{"formula": "tetragonal Hf2Ru", "sg": "P4/mmm", "xc": "vdW-DF3-opt1", "remark": "doubtful: it includes the strain energy of another functional's geometry", "formation energy [eV atom⁻¹]": -0.5}
{"formula": "monoclinic Co2V2O7", "sg": "C2/m", "xc": "GGA-PBEsol", "formation energy [eV atom⁻¹]": -1.7}
{"formula": "marrite (AgPbAsS3)", "case": "Cl_{S} (3-fold site), 1 in 12", "xc": "DFT-LDA", "calculated ε(lowest unoccupied) − ε(highest occupied) [eV]": 0.000}
{"formula": "PdNiF6", "sg": "R-3", "xc": "r²SCAN", "volume per atom [Å³ per atom]": 12}